Computed values

harmonic transition-state theory on optB88-vdW//rev-vdW-DF2 run on elementary step Mo(NH)F4* + H* → Mo(NH)F3* + HF* on β-Mo2N(001) with mixed Mo/N termination (remark: the same calculation in rev-vdW-DF2 missed its lab check on barriers; a lower minimum than the products' lies just after the saddle; only an estimate, as no saddle converged) finished: base-10 logarithm of the per-site reverse rate constant in s⁻¹ at 300 °C and unit coverages = 4.7
harmonic transition-state theory on RPBE//rev-vdW-DF2 run on N2O(ad) → NO(ad) + N(ad) on Cp/Rh(111) (Cp precoverage 1.9 × 10¹⁴ cm⁻²), surface cell area 1.57 nm² finished: base-10 logarithm of the per-site reverse rate constant in s⁻¹ at 300 °C and unit coverages = -3.0, log10(reaction probability per collision from the gas) at 300 °C, site blocking by the layer ignored = -6.6